Computed values

With r²SCAN+U+rVV10 fit to orders, Monte Carlo, we obtain for Mn4F11 [P1] (transition: Curie) a Curie temperature by the fit to orders of 287 K.
Calculations on LaCoO3 [No. 2] (transition: Curie) with r²SCAN+U fit to orders, Monte Carlo yield a Curie temperature by the fit to orders of 321 K. Experimentally, LaCoO3 (perovskite, pseudocubic) has a Curie temperature of 85 K (epitaxial film, tensile-strained on SrTiO3/Si(100), SQUID magnetometry).
Calculations on Bi2NiMnO6 [P21/c] with r²SCAN+U fit to orders, Monte Carlo yield a Curie temperature by the fit to orders of 147 K. In experiments on Bi2NiMnO6 (C2), the Curie temperature is 140 K.
With r²SCAN+U fit to orders, Monte Carlo, we obtain for Lu2NiMnO6 [P21/c] (transition: Curie) a Curie temperature by the fit to orders of 86 K. In experiments on it, the Curie temperature is 45 K.
Calculations on CsKFe2O4 [No. 82] (transition: Curie) with r²SCAN fit to orders, Monte Carlo yield a Curie temperature by the fit to orders of 1156 K.
With r²SCAN+U fit to orders, Monte Carlo, we obtain for MnSc2CrO7 [No. 12] (transition: Curie) a Curie temperature by the fit to orders of 127 K.
With r²SCAN+U fit to orders, Monte Carlo, we obtain for NiF3 [No. 148] a Curie temperature by the fit to orders of 83 K.
Calculations on Ac2CoMnO6 [No. 12] (transition: Curie) with r²SCAN+U fit to orders, Monte Carlo yield a Curie temperature by the fit to orders of 360 K.